{"compound": "Hg2Zn2Se3Te", "space_group": "R3m", "system": "neutral Zn vacancy (site 1 of 2), 32-atom cell, from the pure elements", "method": "MACE-MPA-0 (machine-learned potential)", "formation enthalpy [eV]": 1.7}
{"compound": "La2Ag2O5", "space_group": "C2/m", "system": "(100) surface, 18.4 Å slab", "method": "r²SCAN", "computed Eg [eV]": 0.0}
{"compound": "MgRh3In2", "space_group": "P-3m1", "method": "HSE", "remark": "doubtful: it includes the strain energy of another functional's geometry", "formation energy from the elements [eV atom⁻¹]": -0.8}
{"compound": "Mg3ZnO4", "space_group": "Imm2", "system": "Al substituting for Zn, 1 in 8", "method": "HSE", "computed widest band gap in the vicinity of the Fermi level [eV]": 4.027, "computed occupied-unoccupied gap [eV]": 0.000}
{"compound": "ordered In0.75Ga0.25Se", "space_group": "R3m", "system": "V(Ga)^×, supercell size: 32 atoms", "method": "rVV10", "remark": "doubtful", "total magnetization of the cell [μ_B]": 0.965}
{"compound": "ordered Si0.5Sn0.5", "space_group": "Pmm2", "system": "V(Si)^× (site 3 of 6), 24-atom cell, Si-rich growth conditions", "method": "r²SCAN", "remark": "doubtful: a label or description may not fit the structure that was computed", "formation enthalpy [eV]": 0.8}
{"compound": "Ba2LaRuO6", "space_group": "Fm-3m", "method": "r²SCAN", "remark": "not the ground state", "computed Eg [eV]": 1.0}
{"compound": "HfZr2", "space_group": "Cmcm", "system": "(001) surface, 7.6 Å slab", "method": "r²SCAN", "surface energy γ [J/m2]": 1.9}
{"compound": "Nb5S2", "space_group": "I4/mmm", "system": "(110) surface, 4.7 Å slab", "method": "r²SCAN", "E_vac − EF [eV]": 4.0}
{"compound": "Mg3Ir2RhIn3", "space_group": "P-62m", "method": "optB88-vdW", "D(E) averaged from about 0.4 eV below to about 0.4 eV above EF [states/eV per atom]": 0.405}
{"compound": "Y2Hf3Zn2", "space_group": "R3m", "system": "Ga(Zn) (next to 4 Hf, 4 Y and 3 Zn), 1 out of 8", "method": "r²SCAN", "D(E) averaged from about 0.4 eV below to about 0.4 eV above EF [states/eV per atom]": 0.656}
{"compound": "TiCuSn4", "space_group": "P4/mcc", "system": "Nb(Ti), 1 out of 4", "method": "SOGGA", "D(E) averaged from about 0.4 eV below to about 0.4 eV above EF [states/eV per atom]": 0.613}
{"compound": "sodalite-type Mg4P6N12S", "system": "Ag(Mg), with 25% silver", "method": "LDA", "remark": "doubtful", "total magnetization of the cell [μ_B]": 0.000, "maximum atom-resolved spin moment [μ_B]": 0.000}
{"compound": "Ca2PtRhSi2", "space_group": "P21/m", "method": "r²SCAN", "unit cell dimension a [angstrom]": 7.250, "unit-cell parameter b [angstrom]": 4.047, "lattice parameter c [angstrom]": 8.103, "density [g/cm^3]": 6.066, "mean NN distance [angstrom]": 2.634, "β angle of the conventional unit cell [deg]": 90.03}
{"compound": "Fe5Ir", "space_group": "P4/mmm", "method": "PBEsol+DMFT", "maximum PM-phase persistent d-shell moment [μ_B]": 2.268, "max. instantaneous d moment [μ_B]": 2.606}
{"compound": "Zn3GaO4", "space_group": "I-42m", "system": "Al substituting for Ga, 1 in 4", "method": "r2SCAN+rVV10", "D(E) averaged from about 0.4 eV below to about 0.4 eV above EF [states/eV per atom]": 0.100}
{"compound": "PtAgBi2O6", "space_group": "R3", "method": "HSE", "remark": "doubtful: the average over energy may be far from the value at the Fermi level itself, and can even change the other way", "D(E) averaged from about 0.4 eV below to about 0.4 eV above EF [states/eV per atom]": 0.232}
{"compound": "CsCl-type PdCu", "system": "Re(Cu), 1 out of 16", "method": "r²SCAN", "unit cell dimension a [angstrom]": 2.987, "average distance from the impurity site to the 8 nearest atoms [angstrom]": 2.590, "volumetric strain based on volume per atom [%]": 0.734}
{"compound": "ordered Hf1.5Ti0.5Pt3", "space_group": "Amm2", "method": "GGA-PBEsol", "D(E) averaged from about 0.4 eV below to about 0.4 eV above EF [states/eV per atom]": 0.523, "energy of mixing ΔE_mix (reference states: Hf2Pt3 and Ti2Pt3, both in space group I4/mmm) [meV atom⁻¹]": 8.101}
{"compound": "BaAg2InSe4", "space_group": "I-42m", "method": "LDA", "remark": "doubtful: it includes the strain energy of another functional's geometry", "formation energy from the elements [eV atom⁻¹]": -0.7}
{"compound": "CaMg14Zr", "space_group": "P-6m2", "method": "HSE12s", "D(E) averaged from about 0.4 eV below to about 0.4 eV above EF [states/eV per atom]": 0.472}
{"compound": "Rh2Pt4In3Sn5", "space_group": "Pm", "method": "PET-OMat-S (machine-learned potential)", "volume [A^3/atom]": 21}
{"compound": "RuIr2Co", "space_group": "P4/mmm", "system": "(110) surface, 7.5 Å slab", "method": "GGA-PBEsol", "surface energy γ [J/m2]": 3.3}
{"compound": "PbCdSn2Se4", "space_group": "P2/m", "system": "Cl substituting for Se (next to 1 Cd, 2 Pb and 3 Sn), 1 in 16", "method": "MACE-MPA-0 (machine-learned potential)", "energy of substitution [eV]": -0.6}
{"compound": "Sc4SbTeSe2", "space_group": "P2/m", "method": "r2SCAN-L", "D(E) averaged from about 0.4 eV below to about 0.4 eV above EF [states/eV per atom]": 0.574}
{"compound": "CoAlGe", "space_group": "P4/nmm", "method": "PET-OMat-S (machine-learned potential)", "formation energy from the elements [eV atom⁻¹]": -0.3}
{"compound": "ThAu2Si2", "space_group": "I4/mmm", "system": "(100) surface, 8.6 Å film", "method": "GGA-PBEsol", "E_vac − EF [eV]": 4.4}
{"compound": "AgIn12Bi6", "space_group": "R-3", "system": "(10-11) surface, 16.2 Å film", "method": "HSE", "E_vac − EF [eV]": 3.9}
{"compound": "Ta2Pd3", "space_group": "I4/mmm", "system": "(110) surface, 7.9 Å film", "method": "r2SCAN+SOC", "remark": "doubtful: it includes the strain energy of another functional's geometry", "surface energy γ [J/m2]": 2.3}
{"compound": "VCr", "space_group": "Imma", "system": "(110) surface, 7.0 Å film", "method": "r²SCAN", "mean NN distance [angstrom]": 2.327, "film thickness (nucleus to nucleus) [angstrom]": 5.611, "shortest nearest-neighbor distance [angstrom]": 2.266}
{"compound": "FeNiSe4", "space_group": "C2/m", "system": "Co(Ni), 1 out of 6", "method": "BEEF-vdW", "D(E) averaged from about 0.4 eV below to about 0.4 eV above EF [states/eV per atom]": 0.729, "spin polarisation near the Fermi level [%]": -40.19, "total magnetization of the cell [μ_B]": 8.831, "maximum atom-resolved spin moment [μ_B]": 1.620}
{"compound": "MnIr3Al2", "space_group": "P4/mmm", "system": "Ga(Al), 1 out of 8", "method": "r²SCAN", "D(E) averaged from about 0.4 eV below to about 0.4 eV above EF [states/eV per atom]": 0.302, "total magnetization of the cell [μ_B]": 0.063, "maximum atom-resolved spin moment [μ_B]": 3.939}